Calculated properties

At the r2SCAN meta-GGA level, ScNbMn4 (No. 160) shows a modulus of rigidity (G) of 77.6 GPa, a Young modulus of 168 GPa, a lateral contraction ratio ν of 0.08, a density of 6.33 g/cm3, an inverse volume compressibility of 67.5 GPa and a universal anisotropy of 0.13.